compound	symmetry	functional	result
orthorhombic AgAsSe	Pnma	r2SCAN+rVV10	worst-axis ρ<sub>0λ</sub> 539 ×10⁻¹⁶ Ω m²
trigonal Y<sub>3</sub>ScC<sub>2</sub>S<sub>2</sub>	P3m1	DFT-r2SCAN	atomic volume 18.2 Å³ per atom
monoclinic Nb<sub>4</sub>CS<sub>5</sub>	C2/m	DFT-r2SCAN	bulk modulus B 90 GPa
Tl2Sn2Si2O7	P-3m1	DFT-r2SCAN	in-plane (ab) electron effective mass 0.41 m0; conduction-band effective mass along c 0.68 m0